Q: What does r2SCAN give for NiHfTi₂ (space group P4/mmm)?
A: The electron-phonon resistivity at 300 K is 60 μΩ·cm.

Q: What does r2SCAN give for Ti4GePN2 (space group P-6m2)?
A: The electron-phonon resistivity at 300 K is 24 μΩ·cm.

Task: estimate the r2SCAN result for PdLiP (space group F4̄3m) (cell parameters taken from CuPdP).
Answer: electron-phonon resistivity at 300 K 16 μΩ·cm

Q: What does PBEsol give for Zn₆AuPd₂ (space group P6̄2m)?
A: The electron-phonon resistivity at 300 K is 10 μΩ·cm.

Task: estimate the PBEsol result for Ga₂YLa (space group P4/mmm).
Answer: electron-phonon resistivity at 300 K 36 μΩ·cm

Q: What does PBEsol give for NiY (space group Pm3̄m) (remark: doubtful: two programs disagree under PBEsol)?
A: The electron-phonon resistivity at 300 K is 10 μΩ·cm.

Task: estimate the r2SCAN result for InTa₃ (space group P4/mmm) (+2.4% [001] uniaxial strain, lateral dimensions fixed).
Answer: electron-phonon resistivity at 300 K 30 μΩ·cm

Q: What does r2SCAN give for CuRuP (space group F4̄3m) (cell parameters taken from RuPdP)?
A: The electron-phonon resistivity at 300 K is 17 μΩ·cm.